First-principles data

RPBE ΔSCF on r2SCAN+rVV10 geometries run on pristine cobalt (0001) substrate, surface Co atom (bonded to 9 Co, and to Al of the adsorbate; 0.2 Å above the adsorbate-free surface's top heavy atom; one of 2 alike) beside the adsorbed product of the step AlHMe2 → AlMe2* + H*, surface coverage 1.19 nm⁻² (remark: its lab check passed, but had no case like this; the product may have lower forms; about the mean of a spin-split line) finished: core-level Co 2p3/2 binding-energy shift (relative to the substrate's own line) = -0.13 eV
BEEF-vdW on rev-vdW-DF2 geometries run on bare β-Ga2O3(010), ordered monolayer of the sulfonic acid C4H10O3S (R-SO3H → RSO3* + H*, R = butyl, H* on a surface anion), 2.91 molecules per nm², 2 per cell (remark: this kind of calculation missed its lab check; such changes were mostly too negative) finished: change in work function on coating (the step in the vacuum level, with no band bending) = -0.43 eV
r2SCAN on r2SCAN+rVV10 geometries run on bare m-HfO₂(-111) surface, surface O atom (bonded to 2 Hf, and to Ga of the adsorbate; level with the adsorbate-free surface's top heavy atom) beside the adsorbed product of the step GaEt3 → GaEt2* + Et*, surface coverage 0.76 nm⁻² (remark: the product may have lower forms) finished: Bader charge of O (ground state) = -1.29 e, Bader charge of O (with the core hole, counting its charge) = -0.78 e
r2SCAN+rVV10 with HSE06 band edges run on GaAlSb2 [P-4m2], Fe on Al's site, an ordered alloy (remark: this method missed its lab check) finished: highest stable charge = 0.00 e, lowest stable charge = -1 e
PBEsol ΔSCF on r2SCAN+rVV10 geometries run on Si0.5Ge0.5(100)-(2×1), with one Cl on each dimer atom, C atom (in C2H6, which has no bond to the surface; bonded to 3 H and C; one of 2 alike) of reacted InMe3 (split into CH3ClIn (with Cl from the slab, on Si) and C2H6 (with no bond to the surface)), coverage 0.82 per nm² (remark: its lab check passed, but had no case like this; one random arrangement of the alloy; other products may be lower) finished: core-level C 1s binding energy (from the vacuum level of the adsorbate-free surface, calibrated to one measured line) = 289.67 eV
HSEsol run on quartz (silicon(IV) oxide) [P3₂21], Cu–C complex (Cuᵢ–C_O), lowest-energy configuration for each charge state (remark: not checked against measurements) finished: relaxation volume (charge -1, Fermi level at the valence band top) = 26.8 Å³, relaxation volume (charge -1, Fermi level at the conduction band bottom) = 10.1 Å³, slope of the formation energy with tensile biaxial strain in the (001) plane (charge -1, Fermi level at the valence band top) = -85 meV/%, slope of the formation energy with tensile strain under uniaxial stress along [100] (charge -1, Fermi level at the valence band top, minimum over orientations) = -51 meV/%, slope of the formation energy with tensile strain under uniaxial stress along [100] (charge -1, Fermi level at the valence band top, maximum over orientations) = -27 meV/%
TASK run on Si vacancy near the interface of pseudomorphic Si on Si₀.₇₅Ge₀.₂₅(001), interface 1, 2.1 Å into Si₀.₇₅Ge₀.₂₅, 4×Si coordination (remark: one site in one model; a nearby site is lower; a lower state of another sort isn't counted; the same calculation in HSE06 missed its lab check) finished: effective correlation energy U (charge +1) = 0.12 eV, effective correlation energy U (charge 0) = 0.55 eV, effective correlation energy U (charge -1) = 0.03 eV
DD-r2SCAN + one-dimensional multiphonon theory with HSE06 coupling run on alpha-aluminum(III) oxide, As dopant on an Al site, net magnetization 1 μB (q = -3), 0 μB (q = -4), metastable geometry for q = -4 (remark: one charge is never the lowest (negative U); an unsure charge correction; the repulsion is overstated; depends on where the coupling is taken; such values missed their lab check badly, and real capture can be far faster) finished: direct multiphonon capture cross-section at 300 K (electron capture at charge -3) = 8e-22 cm²
HSE06 run on InGaZnO₄ (indium gallium zinc oxide) [P2/m], O–Hf complex (Oᵢ–Hf_In), cations ordered, In site, first shell of 6 O with mean distance 2.19 Å, m_tot = 1 μB at q = +2 and 0 μB at q = +1 (remark: such barriers missed their lab check, and real ones can be far lower) finished: classical capture barrier from the configuration-coordinate curves (electron capture at charge +2) = 0.15 eV, classical capture barrier from the configuration-coordinate curves (hole capture at charge +1) = 0.12 eV
PW6B95-D3(BJ)//ωB97X-D3(BJ) run on the gas-phase ligand exchange WOF4 + SiH2I2 → WOF3I + SiH2FI (remark: not checked against measurements) finished: activation enthalpy at 298 K (from separated reactants, singlet path) = 41.9 kJ/mol
r²SCAN run on Mn substituting for Si at the Σ9 (221)[1-10] symmetric tilt grain boundary in fluorite CoSi2, most stable site, one solute atom per 1.27 nm² finished: shortest Mn-Si distance from the solute = 2.39 Å, shortest Mn-Co distance from the solute = 2.60 Å, Bader charge of the Mn solute = 0.58 e, Hirshfeld magnetic moment of the Mn solute = 2.63 μB, Voronoi volume of the Mn solute = 12.2 Å³
r²SCAN run on macedonite (lead(II) titanate), Mn dopant on a Pb site finished: unpaired electrons (charge +1) = 4, unpaired electrons (charge 0) = 3, local moment on the Mn atom (charge +1, in its PAW sphere) = 3.63 μB
r²SCAN run on phosphorus interstitial in amorphous TiSi, relaxed from the largest voids, site-averaged (remark: not checked against measurements; a learned potential made the glass) finished: solution energy (against bulk P) = -0.40 eV
r2SCAN+rVV10 run on Br-terminated Si(100)-(2×1) (one Br per dimer atom), etch step (*Si)2(*SiBr)SiBr + H2O(g) + H2O(g) → (*Si)2(*SiBr)Si(OH) + HBr(g) + H2O(g) (H2O replacing Br, with a second H2O as the proton's relay), 1.18 nm² surface cell (remark: not checked against measurements) finished: co-adsorption energy of both molecules before reaction (negative if bound) = -0.63 eV, reaction energy (from the separated reactants to the separated products) = 0.12 eV, reaction energy (from the separated reactants to the adsorbed products, before desorption) = -0.72 eV, desorption energy of both gaseous products = 0.84 eV
r2SCAN+rVV10 run on unsupported (0001)-oriented slab of 4 cation layers from the P-3m1 hexagonal polymorph of La₂O₃, indices based on a 3.9 × 3.9 × 6.1 Å unit cell, 2×2 supercell, coverage of 3 HF per 53 Å² on each side (remark: not checked against measurements; the film left that phase as it relaxed, and what it became depends on the search; the phase may yet survive in DFT) finished: excess stress per face along the cell's 7.86 Å edge (positive if tensile) = -0.06 N/m, excess stress per face perpendicular to the cell's 7.86 Å edge (positive if tensile) = -0.56 N/m, magnitude of the shear excess stress per face along the cell's 7.86 Å edge = 0.00 N/m
HSE06 run on alpha-quartz GeO2 [P3121], Y on Ge's site, charge +2, spin 3/2, about C1 symmetry, nucleus: Ge with 4 O at 1.74 to 1.79 Å, 1.79 Å from the atom with the most spin (remark: a lower, rearranged state exists; a state with opposed spins is lower; the ground state is unsure) finished: net spin on the atom (in its Voronoi cell) = -0.008 electrons, net s spin on the atom (in its PAW sphere) = -0.008 electrons, net p spin on the atom (in its PAW sphere) = -0.015 electrons, net d spin on the atom (in its PAW sphere) = 0.007 electrons
harmonic transition-state theory on RPBE//rev-vdW-DF2 run on decomposition of surface-bound CH₂OH to surface-bound CHOH and hydrogen adatom on Rh(100) finished: log10 of the forward rate constant in s⁻¹ (200 °C) = 11.9, log10 of the forward rate constant in s⁻¹ (300 °C) = 12.1, log10 of the forward rate constant in s⁻¹ (400 °C) = 12.3, log10 of the backward rate constant in s⁻¹ (300 °C, per site at unit coverages) = 7.6
LAK on r2SCAN geometries run on amorphous indium gallium oxide with an atomic In:Ga ratio of 1:1, In atom (neighbours O at 2.04, 2.12, 2.22 and 2.24 Å; H at 1.81 Å; nearest metal In at 3.24 Å; 1.81 Å from the defect) at interstitial H (charge -1; as H on metal; nearest metals In at 1.8 Å, In at 2.2 Å, In at 2.5 Å, Ga at 3.0 Å and Ga at 3.2 Å) (remark: such values missed their lab check, which had only other elements; a learned potential made the glass; usually not the lowest form at this charge) finished: quadrupole coupling C_Q of ¹¹⁵In = -239 MHz, field-gradient asymmetry η = 0.39
HSE06 run on single Cl-for-O substitution in an amorphous oxide with cation composition In:Ga:Zn = 2:1:2, O site with Ga–O = 1.82 Å and In–O = 2.17, 2.27, 2.31 Å before defect formation (remark: a learned potential made the glass; not checked against measurements; one site in one model) finished: Fermi level, counted upwards from the conduction band minimum, at which the ion takes two electrons and parts into a neutral O vacancy and a distant ion (charge +1) = 0.62 eV
r²SCAN run on diamond (carbon), Co on a lattice site, spin state with total moment 0 μB for defect charge +1 and 1 μB for defect charge 0 (remark: this method missed its lab check) finished: transition level above valence band (+1/0) = 1.61 eV, transition level below conduction band (+1/0) = 2.75 eV
RPBE//rev-vdW-DF2 run on AlH₂(CH₃)(ads) → AlH₂(ads) + CH₃(ads) on mixed-terminated (Al/Ru) RuAl(110) (remark: the barrier may be far too high, as the path may not begin at the reactant's lowest pose; no saddle, as the path falls straight to the products) finished: energy of the proposed path's top relative to the gas-phase reactant = -1.99 eV
LAK with a full core hole on r2SCAN geometries run on amorphous InGaZnO_x (In/Ga/Zn molar ratio 3/1/1), O atom (neighbours Zn at 2.06 Å (which has 4 O), In at 2.14 Å (6 O), In at 2.20 Å (5 O), In at 2.22 Å (5 O); 2.68 Å from the defect) at an O vacancy (charge +2; the missing O was bonded to 2 In and 2 Zn; nearest metals Zn at 2.2 Å, In at 2.5 Å, Zn at 2.6 Å, In at 2.7 Å and Zn at 3.6 Å), broadened by 1 eV, energy scale aligned to the experimental peak of ZnO (remark: such values missed their lab check; a learned potential made the glass) finished: onset of the O K-edge absorption (where the cross-section reaches 0.25 Mb) = 531.51 eV, centroid of the O K-edge absorption (over 528 to 548 eV) = 537.91 eV, peak energy of the O K-edge absorption (1st of 3 peaks) = 533.7 eV, peak energy of the O K-edge absorption (2nd of 3 peaks) = 537.6 eV, peak energy of the O K-edge absorption (3rd of 3 peaks) = 539.1 eV
DD-PBE0 on HSE06 geometries run on 4H-carborundum [P6₃mc], Ge–B complex (Ge_Si–B_C), 4H polytype, charge +1, spin 1, on the hexagonal site of Si and the quasi-cubic site of C, about C1 symmetry, nucleus: Ge with 3 C at 1.94 to 1.96 Å and 1 B at 2.04 Å, part of the defect, 2.04 Å from the atom with the most spin (remark: the ground state is unsure; the sign means little, as η is near 1) finished: quadrupole coupling eQVzz/h of ⁷³Ge = 14.3 MHz
HSE06 run on ordered Hf₀.₅Zr₀.₅O₂ [Pc], W–Al complex (W_Hf–Al_Hf), polar orthorhombic phase, Hf and Zr in alternate (001) planes, charge -2, spin 3/2, about C1 symmetry, nucleus: W with 6 O at 2.07 to 2.17 Å, part of the defect and with the most spin (remark: transition-metal guests' couplings missed their lab check; much of the isotropic part may be the PAW potential's error; the PAW potential made test molecules' isotropic parts too large; the orbital term is left out, and may be large; the isotropic part lacks core polarization; in a test radical the isotropic part was over 25% off the all-electron value) finished: isotropic ¹⁸³W hyperfine coupling a = -142 MHz
LAK on r2SCAN geometries run on amorphous InGaZnO_x (In/Ga/Zn molar ratio 2/1/3), O atom (bonded to 1 In, 1 Ga and 2 Zn; 2.81 Å from the defect) at an O vacancy (charge +2; the missing O was bonded to 2 In and 1 Zn; nearest metals In at 2.3 Å, In at 2.5 Å, Zn at 2.8 Å, Ga at 2.9 Å and Ga at 3.0 Å) (remark: such values missed their lab check; a learned potential made the glass) finished: quadrupole coupling C_Q of ¹⁷O = -2.60 MHz
r²SCAN run on TiB₂ (titanium diboride) [P6/mmm], AlB₂-type, uniaxial tension along [0001], other stress components relaxed (remark: past the first instability in r2SCAN) finished: lowest phonon frequency (over a small supercell's wavevectors without the translations, negative if imaginary, at 27.5% tensile strain) = -3.47 THz
RPBE//rev-vdW-DF2 run on reaction AlH2(Me-amd)* → AlH2* + Me-amd* on Al/Cu-terminated η2-CuAl(001) (axes b < c < a), Me-amd: N,N'-dimethylacetamidinate finished: activation barrier from the adsorbed reactant = 0.08 eV, energy of the transition state relative to the gas-phase reactant = -0.69 eV
r2SCAN molecular dynamics run on pristine aluminum (100) surface, one impact of a neutral 50 eV Ar atom, normal incidence, aimed 0.1 Å from the topmost Al atom, impact parameters 0.10 Å to top-layer Al and 1.90 Å to Al lying 2.1 Å below the top, slab temperature 0 K, depth measured from the topmost host atom (negative above it) (remark: the slab is thin for this impact; one trajectory, not a mean) finished: depth of the projectile (at 0.8 fs) = -3.87 Å, depth of the projectile (at 5 fs) = -3.22 Å, depth of the projectile (at 9.2 fs) = -2.57 Å, depth of the projectile (at 13.4 fs) = -1.92 Å, depth of the projectile (at 18 fs) = -1.28 Å, depth of the projectile (at 19.1 fs) = -1.16 Å
HSE06 run on Ga vacancy with added 3 H near the interface of Al₂SiO₅ on GaN(0001), d = 3.5 Å into GaN, interface 1: Ga-polar GaN(0001)/Al₂SiO₅ (remark: one site in one model; the defect moves or rebonds away from this site; includes a wider rearrangement of the stack; not checked against measurements) finished: binding energy (positive if bound) relative to 3 free H atoms (Fermi level at mid-gap of GaN) = 12.92 eV
r2SCAN+rVV10 run on short-circuited VN(111)/Zn₀.₆₇Mg₀.₃₃O(0001)/VN(111) capacitor with a wurtzite film and V-terminated electrodes, monodomain film with 8 cation planes, chemically ordered with the minority cation in zigzag chains, lattice mismatch taken up by straining the rocksalt VN (remark: the same calculation in HSE06 missed its lab check; an electrode reconstructed; an interface reacted; carriers spilled into the film in r2SCAN+rVV10, so barriers and fields reflect a pinned band edge, not the interface) finished: electron barrier (interface that the polarization points away from) = -1.25 eV, electron barrier (interface that the polarization points toward) = 0.55 eV, hole barrier (interface that the polarization points away from) = 3.36 eV, hole barrier (interface that the polarization points toward) = 1.56 eV
HSE06 on r2SCAN geometries run on one excess Co atom in hydrogenated a-SiCN at 21 at.% H, +3 charge state, Fermi level at the middle of the gap, averaged over supercells using the most stable site in each (remark: not checked against measurements; the glass is a bond-switching model; the guest binds to a flaw of the glass in some cells; the glass settled further in some cells) finished: solution energy (against a free Co atom) = 0.69 eV
r2SCAN ΔSCF on r2SCAN+rVV10 geometries run on bare wurtzite ZnO(10-10) surface, C atom (in C2H6Al; bonded to 3 H and Al, and to Zn of the surface) of the adsorbed product of the step AlMe3 → AlMe2* + Me*, surface coverage 0.75 nm⁻² (remark: not checked against measurements; the product may have lower forms) finished: core-level C 1s binding-energy shift (relative to C bonded to 3 H and Al in gaseous AlMe3) = -0.38 eV, initial-state part of the C 1s shift (relative to C bonded to 3 H and Al in gaseous AlMe3) = 1.13 eV, final-state (screening) part of the C 1s shift (relative to C bonded to 3 H and Al in gaseous AlMe3) = -1.51 eV